DFT results

LDA gives a P dopant on a S site (P_{S}) (site 2 of 4) in ordered W0.75Mo0.25STe (Pm) (1 in 8) (remark: doubtful: it includes the strain energy of another functional's geometry) a substitution energy of 1.23 eV.

PBEsol predicts that a La dopant on a Ba site (La_{Ba}) in HgBa2CuO4 (P4/mmm) (1 in 8) (remark: doubtful) has a substitution energy of -1.91 eV.